Computed values

crystal & space group & system & method & relaxation volume at a bulk-like site far from the fault plane [Å^3] \\
\hline
SiC & P6_3mc & substitutional O on the C site at the (4,1) stacking fault on the (0001) plane, 4H stacking, Zhdanov indices ordered towards the Si face, total charge 0 e & r2SCAN (VASP) & 2.8 \\